r²SCAN predicts that the (100) facet of Na$_2$CdTiO$_4$ (space group I$\bar{4}$) (7.6 Å thick layer) has a calculated lowest direct bandgap of 2.792 eV.
HSE03 gives the (001) facet of SrAgBi (space group P4/nmm) (7.5 Å thick layer) (remark: doubtful: the gap is so narrow that the bands may be crossed or inverted) a calculated lowest direct bandgap of 0.036 eV.
HSE predicts that the (100) facet of BaCdBiF (space group P4/nmm) (9.3 Å thick layer) has a calculated lowest direct bandgap of 0.859 eV.
HISS gives the (010) facet of Ca$_2$SnTe$_3$ (space group Immm) (9.5 Å thick layer) a calculated lowest direct bandgap of 1.949 eV.